[r²SCAN] cubic K2SiF6 in Fm-3m: elastic shear modulus = 12 GPa, Young's modulus of elasticity = 31 GPa